* ruthenium substituting for copper at the Σ5 (310)[001] symmetric tilt grain boundary in θ-CuAl2, on a Cu site at a distance of 2.0 Å from the grain boundary plane, 1 solute atom per 0.91 nm² of boundary: r²SCAN (remark: not checked against measurements) segregation energy from a substitutional site in bulk CuAl2 (negative if bound) -0.01 eV